* non-crystalline Al2O3 with 7.2 F atoms per square nanometre, reaction Al* + 3 F* + 2 Sn(acac)2(g) → Al vacancy + AlF(acac)2(g) + 2 SnF(acac)(g) at a top Al atom (originally bonded to 2 O and 2 F), surface area of 1.11 nm² per cell: r²SCAN+rVV10 (remark: this method missed its lab check on which materials etch; one patch of a glass that a learned potential made; the surface is metastable, as it has a lower form) energy of the overall reaction per atom removed 1.76 eV